{"formula": "C₆H₂₀N₂O₈P₂", "sg": "P2₁/c", "xc": "r²SCAN+rVV10", "ΔE(VB1–VB2) [eV]": 0.00}
{"formula": "Ta₃PaK₄O₁₂", "sg": "Im-3m", "xc": "DFT (r2SCAN)", "ΔE(VB1–VB2) [eV]": 0.00}
{"formula": "C₃₂H₂₀N₄", "sg": "P-1", "xc": "r²SCAN+rVV10", "ΔE(VB1–VB2) [eV]": 0.64}
{"formula": "LiAlSe2", "sg": "Pna21", "xc": "DFT (r2SCAN)", "ΔE(VB1–VB2) [eV]": 0.02}
{"formula": "ammonium pentazolate", "sg": "Pcca", "xc": "r²SCAN+rVV10", "ΔE(VB1–VB2) [eV]": 0.00}
{"formula": "AlK₃S₃", "sg": "C2/m", "xc": "r²SCAN+rVV10", "ΔE(VB1–VB2) [eV]": 0.04}
{"formula": "Tl4CaCd3F12", "sg": "Im-3m", "xc": "DFT (r2SCAN)", "ΔE(VB1–VB2) [eV]": 0.32}
{"formula": "AgCsTe₂", "sg": "C2/m", "xc": "r²SCAN+rVV10", "ΔE(VB1–VB2) [eV]": 0.12}
{"formula": "AgInTe2", "sg": "P-4m2", "xc": "r²SCAN+rVV10", "ΔE(VB1–VB2) [eV]": 0.00}
{"formula": "Ag2CdSiSe2S2", "sg": "Fmm2", "xc": "DFT (r2SCAN)", "ΔE(VB1–VB2) [eV]": 0.60}
{"formula": "lithium tetrahydrogallate", "sg": "Cmcm", "xc": "DFT (r2SCAN)", "ΔE(VB1–VB2) [eV]": 0.12}
{"formula": "AuYBaSeS₂", "sg": "Cmcm", "xc": "r²SCAN+rVV10", "ΔE(VB1–VB2) [eV]": 0.00}